Computed values

Within HSEsol, a neutral Ta-on-Ru antisite in Ta3NbW2Ru2 (Pmm2) (32-atom cell) is found to have a N(E) within ~0.4 eV of EF of 0.381 states/eV per atom.
Within r2SCAN+D3(BJ)-ATM, a neutral Ga-on-C antisite (Ga_{C}) (site 1 of 2) in Hf8Ga2C3N3 (No. 164) (48-atom host supercell) is found to have a N(E) within ~0.4 eV of EF of 0.275 states/eV per atom.
Within v2-sregTM, CoNiAs (No. 62) is found to have a N(E) within ~0.4 eV of EF of 0.625 states/eV per atom.
P substituting for S (site 1 of 3) in In6Se3S5 (R3m) (1 in 10) was studied in DFT-PBEsol, where its N(E) within ~0.4 eV of EF equals 0.183 states/eV per atom.
Ge5Se6 (No. 12) was studied in DFT-HSE06, where its N(E) within ~0.4 eV of EF equals 0.334 states/eV per atom.
Within DFT-r2SCAN, Si on the Ge site (Si_{Ge}) in IrCoGe2 (No. 225) (substitution level 1/16) is found to have a N(E) within ~0.4 eV of EF of 0.310 states/eV per atom, a spin polarization near EF of 20.79 %, a total spin moment ms of the cell of 13.83 μ_B and a maximum spin magnetic moment on a single atom of 1.536 μ_B.
Ta6Mo2W3Co (No. 71) was studied in WC, where its N(E) within ~0.4 eV of EF equals 0.665 states/eV per atom.
Within HISS, Mn on the Sb site (Mn_{Sb}) in Y8Sb3Te4S (No. 166) (substitution level 1/6) is found to have a N(E) within ~0.4 eV of EF of 0.320 states/eV per atom.
A neutral vacancy on the Ga sublattice (V_{Ga}) (3-fold site) in LaPdGa5 (No. 123) (28-atom host supercell) was studied in DFT-HSE06, where its N(E) within ~0.4 eV of EF equals 0.321 states/eV per atom.
Within HISS, a neutral W-on-Ti antisite (W_{Ti}) (12-fold site) in Ti4WIn3 (No. 123) (32-atom host supercell) is found to have a N(E) within ~0.4 eV of EF of 0.486 states/eV per atom.
NbPd2 (Immm) was studied in r2SCAN+SOC, where its N(E) within ~0.4 eV of EF equals 0.612 states/eV per atom.
Ta3W5 (No. 229) was studied in DFT-r2SCAN, where its N(E) within ~0.4 eV of EF equals 0.545 states/eV per atom, its polycrystalline shear modulus in the Voigt-Reuss-Hill approximation equals 97.89 GPa, its VRH Young's modulus equals 262.5 GPa, its C11 equals 432.4 GPa, its C12 equals 196.0 GPa and its C44 equals 86.28 GPa.
Within DFT-PBEsol, Si on the N site (Si_{N}) (site 1 of 3) in InAl5N3P3 (No. 156) (substitution level 1/12) is found to have a N(E) within ~0.4 eV of EF of 0.059 states/eV per atom.
TiPt2Cu (No. 139) was studied in DFT-PBEsol, where its N(E) within ~0.4 eV of EF equals 0.415 states/eV per atom, its polycrystalline shear modulus in the Voigt-Reuss-Hill approximation equals 99.75 GPa, its VRH Young's modulus equals 261.8 GPa, its C11 equals 314.2 GPa, its C12 equals 196.2 GPa and its C13 equals 186.5 GPa.
Y on the Pd site (Y_{Pd}) in Pd2In3 (No. 164) (substitution level 1/18) was studied in r2SCAN+D3(BJ)-ATM, where its N(E) within ~0.4 eV of EF equals 0.294 states/eV per atom.
Within DFT-PBEsol, vanadium on the Mo site in MoPt2Si3 (No. 26) (substitution level 1/4) is found to have a N(E) within ~0.4 eV of EF of 0.209 states/eV per atom.
Within AM05, MgRh2Si (No. 225) is found to have a N(E) within ~0.4 eV of EF of 0.376 states/eV per atom.
Cu on the Ag site (Cu_{Ag}) (3-fold site) in Ag5Bi2O6 (No. 162) (substitution level 1/15) was studied in MS1, where its N(E) within ~0.4 eV of EF equals 0.330 states/eV per atom, its total spin moment ms of the cell equals 0.096 μ_B and its maximum spin magnetic moment on a single atom equals 0.057 μ_B.
Within TM, Mn27Co2 (No. 8) (dopants far apart) (remark: doubtful) is found to have a N(E) within ~0.4 eV of EF of 1.027 states/eV per atom, a spin polarization near EF of 4.26 %, a total spin moment ms of the cell of 26.74 μ_B and a maximum spin magnetic moment on a single atom of 3.456 μ_B.
A neutral H interstitial in Ca5Mg (P-6m2) (24-atom cell) was studied in r2SCAN+D3(BJ), where its N(E) within ~0.4 eV of EF equals 1.026 states/eV per atom.
Rh substituting for Ru in Ba3Ru2ZnO9 (P-3m1) (1 in 4) was studied in vdW-DF-C09, where its N(E) within ~0.4 eV of EF equals 0.630 states/eV per atom.
Within r2SCAN+rVV10, a neutral Nb-on-Rh antisite in Nb6FeRh (Pm-3) (32-atom cell) is found to have a N(E) within ~0.4 eV of EF of 0.798 states/eV per atom.
Within r2SCAN+rVV10, Ni on the Pd site (Ni_{Pd}) (5-fold site) in MgPd4Sn2 (No. 166) (substitution level 1/16) is found to have a N(E) within ~0.4 eV of EF of 0.458 states/eV per atom.
Lu on the Hf site (Lu_{Hf}) in HfTaSe2Te2 (No. 10) (substitution level 1/4) was studied in BEEF-vdW, where its N(E) within ~0.4 eV of EF equals 0.411 states/eV per atom.